DFT results

Within r2SCAN with HSE06 band edges, Ga on Bi's site in Ca2BiGaO6 (space group P21/c) is found to have a number of unpaired spins in charge state +2 of 0.00, a number of unpaired spins in charge state +1 of 1, a number of unpaired spins in charge state 0 of 0.00 and a number of unpaired spins in charge state -2 of 0.00.
Within r2SCAN meta-GGA, the (100) surface of Y3ScAg4 (space group P4/mmm) (ending in half a plane of Ag over Y3Sc) is found to have a surface energy per unit area of 1.32 J m-2.
Within r2SCAN with HSE06 band edges, Be on the Si site (Be_Si) in BeNa₂O₄Si (space group P2₁/c, no. 14) (at the allowed chemical potentials that minimize its formation energy) (remark: further charges may be stable) is found to have a formation energy (charge 0, Fermi level at VBM) of 3.14 eV, a formation energy (charge -1, Fermi level at VBM) of 5.11 eV and a formation energy (charge -2, Fermi level at VBM) of 8.41 eV.
Within r2SCAN meta-GGA, the neutral S vacancy (V_S) in BeCu₂S₄Si (space group I4̄2m, no. 121) (in the sulfur-rich limit) is found to have a formation energy of the unrelaxed defect of 4.08 eV and a net magnetic moment change Δμ of 0.0 μ_B.
Within r2SCAN meta-GGA, the neutral La vacancy (V_La) in La₂MoO₆ (space group I4₁/acd, no. 142) (in the lanthanum-rich limit) is found to have a formation energy of the unrelaxed defect of 15.55 eV and a net magnetic moment change Δμ of 1 μ_B.
Au₃La₄Ru(001) (space group Pm, no. 6) (terminated by Au over La) was studied in r2SCAN meta-GGA, where its average surface energy equals 0.88 J m-2 and its tensile surface stress averaged over both faces and all in-plane directions equals 0.4 N/m.
Nb₄O₅(100) (space group P4₂/nmc, no. 137) (terminated by NbO₂ over Nb₂O) was studied in r2SCAN meta-GGA, where its scalar surface stress ½ Tr f (positive if tensile) equals 1.3 N/m.
Cl on O's site in ScO2 (space group C2/m) (site 4i at 0.4 0 0.55, in equilibrium with the phases into which the crystal would decompose) was studied in r2SCAN with HSE06 band edges, where its formation energy (charge +1, Fermi level at VBM) equals 2.22 eV, its formation energy (charge 0, Fermi level at VBM) equals 4.95 eV and its formation energy (charge -1, Fermi level at VBM) equals 7.80 eV.